Calculated properties

1. TiSi2S4Br3 in Imma: HSE06 computed band gap 2.34 eV
2. KYSe2 in R-3m: DD-r2SCANH with spin-orbit coupling computed band gap 3.29 eV
3. Li2PdCl4 in Cmce: HSE06 computed band gap 3.12 eV
4. LiCuSnBr6 in R3: HSEsol computed band gap 1.79 eV
5. SrGe4O9 in P321: HSE06 computed band gap 5.22 eV
6. Li2RhF7 in P42/m: HSE06 computed band gap 2.08 eV
7. 2H-lead diiodide: HSE06 with spin-orbit coupling computed band gap 2.04 eV [experiment: band gap 2.3 eV (hexagonal, 300 K, direct)]
8. Gd7Ni2B4C7 in I4/mmm: r2SCAN computed band gap 0.00 eV
9. CeSc3(BO3)4 (cerium scandium borate) in R32: PBE computed band gap 0.37 eV
10. BaCdH4 in Cmc21: r2SCAN computed band gap 1.72 eV
11. NaBO2 in I-42d: HSE06 computed band gap 8.18 eV
12. RbInSe2 (rubidium indium selenide) in I-42d: HSE06 computed band gap 2.18 eV
13. Sm4N2S3 in C2/m: HSE06 (remark: 4f levels left out) computed band gap 2.08 eV
14. Cs2HfI6 in Fm-3m: HSEsol computed band gap 2.99 eV
15. Eu2TiO3Br in P4/nmm: PBE computed band gap 0.00 eV
16. CrReF6 in P-1: r2SCAN+U computed band gap 0.75 eV
17. alpha-sodium metaaluminate: PBE0 computed band gap 7.58 eV
18. Rb2ThF6 in P-62m: DD-r2SCANH with spin-orbit coupling computed band gap 11.78 eV
19. Cs2NaTaTe4 in C2: HSE06 computed band gap 2.12 eV
20. Fr2KLaCl6 in R-3: r2SCAN0 computed band gap 7.40 eV
21. Fr2NbOF5 in I4mm: DD-r2SCANH with spin-orbit coupling computed band gap 8.81 eV
22. CoZrF6 (cobalt zirconium hexafluoride) in P-1: r2SCAN+U computed band gap 3.99 eV
23. CaMnAl in Imma: r2SCAN computed band gap 0.00 eV
24. LiMgAlF6 in P-31c: HSE06 computed band gap 10.34 eV